DFT results

crystal  symmetry  system  method  result
AlNbRu6  P4/mmm  +3.6% biaxial strain in the (001) plane  DFT-r2SCAN  out-of-plane strain normal to (001) -5.363 %
Sc$_{3}$BiO$_{6}$  R3  -  DFT-PBE  conduction-band effective mass 1.31 m_e
MoSeTe  P-6m2  +1.5% uniaxial strain along [1-100]  PBE+D3(BJ)  average transverse strain -0.274 %
Si$_{4}$GeSn$_{3}$  Cm  -1.5% biaxial strain in the (001) plane  DFT-r2SCAN  DOS within ~0.2 eV of E$_{F}$ 0.104 states/eV per atom; strain-induced change in total energy 4.802 meV per atom; mean in-plane normal stress in the tension-positive convention -1.949 GPa